DFT results

| compound | symmetry | case | functional | result |
|---|---|---|---|---|
| HfSiO4 | I4_1/amd, No. 141 | Ru substituting for Si | DD-RSH-CAM | distance from the Ru atom to its nearest neighbour, O (charge -4) 1.97 Å; displacement of the Ru atom from the lattice site (charge -4) 0.74 Å |
| rhombohedral perovskite LaAlO3 | - | Ru interstitial | DFT-HSE06 | distance from the Ru atom to its nearest neighbour, O (charge +4) 1.88 Å; distance from the Ru atom to its nearest neighbour, O (charge +3) 1.90 Å; distance from the Ru atom to its nearest neighbour, O (charge +2) 1.91 Å; distance from the Ru atom to its nearest neighbour, O (charge +1) 2.02 Å; distance from the Ru atom to its nearest neighbour, O (charge 0) 2.08 Å |